Compound	Symmetry	System	Method	Remark	Result
AlGa₂B₅N₈	No. 160	-	HSE06 hybrid DFT	-	calculated widest gap near the Fermi level 3.383 eV; calculated gap between filled and empty levels 3.383 eV
SnCd₃Pb₄Se₈	No. 6	neutral Sn_Pb center (site 1 of 4), 32-atom cell, μ_i = μ_i(pure element)	r2SCAN+rVV10	doubtful: it includes the strain energy of another functional's geometry	formation energy 0.5 eV
GaInF₆	No. 148	-	DFT (PBEsol)	-	volume 13 Å³ per atom
(1 1 0)-oriented RuTa₈ surface	No. 139	film 13.8 angstroms in thickness	rev-vdW-DF2	-	work function 5.0 eV